Calculated properties

crystal	symmetry	theory	remark	highest lattice vibrational frequency [cm^-1]
SrZn2Sb2	P-3m1, No. 164	r2SCAN+rVV10	may be too low, without LO-TO splitting	186